* La2Y2Sc2O9 (P3m1): DFT-LDA (remark: doubtful) reciprocal of the direction-averaged inverse hole effective mass 4.266 m_e